According to rigid-ion Morse (force field), MgZn6O7 [C2/m, No. 12] (+1.2% uniaxial strain parallel to [010]) has a strain energy per atom of 1.135 meV atom⁻¹ and a uniaxial stress σ (positive in tension) of 3.303 GPa.
At the rigid-ion Morse (force field) level, cuprite Cu2O (+2% uniaxial strain parallel to [111]) shows a strain energy per atom of 0.856 meV atom⁻¹ and a uniaxial stress σ (positive in tension) of 1.041 GPa.
According to MEAM (force field), MnFeNi6 [P4/mmm, No. 123] (biaxially strained by -1.5% in the (110) plane) has a strain energy per atom of 5.319 meV atom⁻¹ and an average in-plane stress (σxx + σyy)/2 (tensile > 0) of -5.112 GPa.
According to PET-OMat-S (machine-learned potential), CdZnS2 [P-4m2, No. 115] (-1% uniaxial strain parallel to [110]) has a strain energy per atom of 0.261 meV atom⁻¹ and a uniaxial stress σ (positive in tension) of -0.378 GPa.